orthorhombic CoNi<sub>5</sub>Pt<sub>6</sub> (Cmmm, no. 65) by DFT (r2SCAN) → size of the spin moment per cobalt atom with spin-orbit interaction included 2.26 Bohr magnetons, size of the spin moment per nickel atom with spin-orbit interaction included 0.93 Bohr magnetons, size of the spin moment per platinum atom with spin-orbit interaction included 0.39 Bohr magnetons, net spin moment μ<sub>S</sub> from a spin-orbit calculation 8.79 μB per formula unit
tetragonal Hf<sub>2</sub>FeRu (P4/mmm, no. 123) by DFT (r2SCAN) → size of the spin moment per iron atom with spin-orbit interaction included 1.16 Bohr magnetons
rhombohedral TlYbSe<sub>2</sub> (R-3m, no. 166) by r2SCAN+rVV10 → size of the spin moment per ytterbium atom with spin-orbit interaction included 0.54 Bohr magnetons
AmReH9 (P63/mmc) by DFT (r2SCAN) → size of the spin moment per americium atom with spin-orbit interaction included 6.06 Bohr magnetons, net spin moment μ<sub>S</sub> from a spin-orbit calculation 6.86 μB per formula unit
triclinic AgSn<sub>4</sub>(PO<sub>4</sub>)<sub>6</sub> (P-1, no. 2) by DFT (r2SCAN) → size of the spin moment per silver atom with spin-orbit interaction included 0.41 Bohr magnetons, net spin moment μ<sub>S</sub> from a spin-orbit calculation 0.99 μB per formula unit
tetragonal MgTi<sub>2</sub>FeIr<sub>2</sub>Ga<sub>2</sub> (P-4m2, no. 115) by DFT (r2SCAN) → size of the spin moment per iron atom with spin-orbit interaction included 2.57 Bohr magnetons
TlCoFe2Br8 (P1) by r2SCAN+U+rVV10 → size of the spin moment per cobalt atom with spin-orbit interaction included 2.61 Bohr magnetons, net spin moment μ<sub>S</sub> from a spin-orbit calculation 5.99 μB per formula unit
Li3Sc2PuS6 (C2/m) by DFT (r2SCAN) → size of the spin moment per plutonium atom with spin-orbit interaction included 4.48 Bohr magnetons
monoclinic BaCrWO<sub>6</sub> (C2, no. 5) by r2SCAN+U → size of the spin moment per chromium atom with spin-orbit interaction included 1.72 Bohr magnetons, net spin moment μ<sub>S</sub> from a spin-orbit calculation 2.00 μB per formula unit
monoclinic Mn<sub>2</sub>AgAu<sub>8</sub> (C2/m, no. 12) by DFT (r2SCAN) → size of the spin moment per manganese atom with spin-orbit interaction included 4.26 Bohr magnetons
Sc2InPuO8 (Cmmm) by r2SCAN+U → size of the spin moment per plutonium atom with spin-orbit interaction included 1.14 Bohr magnetons
cubic BaBi<sub>4</sub>Cu<sub>3</sub>O<sub>12</sub> (Im-3, no. 204) by r2SCAN+U → size of the spin moment per copper atom with spin-orbit interaction included 0.61 Bohr magnetons
monoclinic KTlMn<sub>2</sub>Br<sub>6</sub> (C2/c, no. 15) by r2SCAN+U+rVV10 → size of the spin moment per manganese atom with spin-orbit interaction included 4.40 Bohr magnetons
Sr2FeIrO6 (P21/c) by r2SCAN+U → size of the spin moment per iron atom with spin-orbit interaction included 3.93 Bohr magnetons, size of the spin moment per iridium atom with spin-orbit interaction included 0.84 Bohr magnetons, size of the spin moment per oxygen atom with spin-orbit interaction included 0.21 Bohr magnetons, net spin moment μ<sub>S</sub> from a spin-orbit calculation 6.78 μB per formula unit
monoclinic Sr<sub>2</sub>CePuO<sub>6</sub> (P2<sub>1</sub>/c, no. 14) by r2SCAN+U → size of the spin moment per plutonium atom with spin-orbit interaction included 3.37 Bohr magnetons, net spin moment μ<sub>S</sub> from a spin-orbit calculation 3.83 μB per formula unit
monoclinic HfV<sub>2</sub>Se<sub>6</sub> (C2/m, no. 12) by r2SCAN+rVV10 → size of the spin moment per vanadium atom with spin-orbit interaction included 1.29 Bohr magnetons, net spin moment μ<sub>S</sub> from a spin-orbit calculation 2.31 μB per formula unit